Computed values

formula & symmetry & case & observed & theory & remark & result \\
\hline
HfTi4Mo3Si8 & Pmm2 & Ga substituting for Si (site 2 of 4), 1 in 16 & - & HSE06 & - & density of states within about 0.4 eV of the Fermi energy 0.374 states/eV per atom \\
MgRh2NiC & P4/mmm & Ag substituting for Rh, 1 in 12 & - & LDA & - & density of states within about 0.4 eV of the Fermi energy 0.423 states/eV per atom \\
ScFe2CP & Cmcm & Zr substituting for Sc, 1 in 6 & - & HISS & - & density of states within about 0.4 eV of the Fermi energy 0.267 states/eV per atom \\
Nb6C5N & P-31m & neutral C interstitial, 36-atom cell & - & r²SCAN & - & density of states within about 0.4 eV of the Fermi energy 0.375 states/eV per atom \\
Sc3SiC & Pm-3m & neutral Si-on-C antisite, 35-atom cell, from the pure elements & - & HSE06 & doubtful: it includes the strain energy of another functional's geometry & E_f 4.09 eV \\
tin(IV) sulfide & R-3m & Ag replacing Sn (AgSn) (site 1 of 2), substitution level 1/12 & undoped SnS2 (CdI2 type, berndtite, P-3m1): band gap 2.2 eV & r2SCAN+rVV10 & doubtful: the moment doesn't fit the electron count, so bands are partly filled on this k-mesh & calculated largest E_g near the Fermi energy 0.429 eV; calculated energy separation between the highest filled and lowest empty states 0.000 eV \\
Co5Ga6 & Immm & (001) surface, 12.0 Å film & - & LDA & - & calculated VBM–CBM gap 0.00 eV \\
Cr1 Hf2 Rh1 & P4/mmm & (110) face, 4.5 Å thick film & - & r²SCAN & - & magnetic moment per atom 0.81 Bohr magnetons per atom \\
As4 S1 Sc5 & I4/m & (100) face, 8.5 Å thick film & - & PBEsol & - & density of states within about 0.2 eV of the Fermi energy 0.300 states/eV per atom \\
Cl2 Cs2 F2 Pb1 & I4/mmm & (100) face, 9.7 Å thick film & - & N12-SX & - & EA 1.12 eV \\
NaH3N2C2O3 & P21/m & P substituting for O (site 1 of 3), 1 in 12 & - & HISS & - & calculated largest E_g near the Fermi energy 2.229 eV; calculated energy separation between the highest filled and lowest empty states 2.229 eV; total spin moment per cell 1 μ_B; max. atomic spin moment m_s 0.267 μ_B \\
Y5Ir2In4 & Pbam & neutral In-on-Ir antisite, 44-atom cell, from the pure elements & - & vdW-DF2 & doubtful: it includes the strain energy of another functional's geometry & E_f 2.32 eV \\
As1 La4 S2 Sn1 & P2/m & Pb replacing As (PbAs), substitution level 1/4 & - & r²SCAN & - & ΔE_sub 2.42 eV \\
Ag1 Br1 Cl1 & - & neutral Cl monovacancy (VCl) in a sheet, 36-site supercell, all Δμ = 0 relative to the elemental phases & - & PBEsol & - & E_f 0.81 eV \\
Mo6 Nb1 Ta2 W3 & Immm & (001) face, 6.7 Å thick film & - & HSE06 & - & calculated VBM–CBM gap 0.00 eV \\
Cu2 Ge1 S4 Sr1 & P3₂21 & neutral S on the Cu site (SCu), 24-site supercell, all Δμ = 0 relative to the elemental phases & - & mBEEF & doubtful: it includes the strain energy of another functional's geometry & E_f 1.86 eV \\
Ti3FePd12 & P-6m2 & neutral Fe-on-Ti antisite (site 2 of 2), 48-atom cell & - & PBEsol & - & density of states within about 0.4 eV of the Fermi energy 0.650 states/eV per atom; spin polarization near the Fermi level -17.15 %; total spin moment per cell 17.76 μ_B; max. atomic spin moment m_s 3.427 μ_B \\
Pt2 W1 & Immm & - & - & PBEsol & - & density of states within about 0.4 eV of the Fermi energy 0.513 states/eV per atom \\
Al4 Cu1 Ir2 & R-3m & (10-11) face, 10.8 Å thick film & - & HSE06 & - & density of states within about 0.2 eV of the Fermi energy 0.287 states/eV per atom \\
Ti5Te4 & I4/m & Cr substituting for Ti (12-fold site), 1 in 15 & - & SevenNet-0 (machine-learned potential) & - & ΔE_sub 0.69 eV \\
Bi2 Ni3 Te2 & C2/m & - & - & r2SCAN+rVV10 & - & atomic volume 20.5 Å3/atom \\
In5NP3As & Cm & (010) surface, 4.0 Å film & - & HSE06 & - & calculated smallest direct gap 2.547 eV \\
La1 O6 Pt1 Sb1 & P312 & - & - & r²SCAN & - & ΔE_f -1.96 eV/atom \\
Ir5 Pt1 & Cmmm & (100) face, 3.8 Å thick film & - & HSE06 & - & work function φ 5.91 eV \\